Simulation summary

Compound	Space group	Case	Theory	Remark	Result
MnNb₂Pd	P4/mmm, tetragonal	-	DFT-HSE06	doubtful: it includes the strain energy of another functional's geometry	E_f 0.16 eV per atom
(001) O₅Sc₄ surface	I4/m, tetragonal	6.5 Å thick layer	DFT-HSE06	-	calculated energy gap 0.00 eV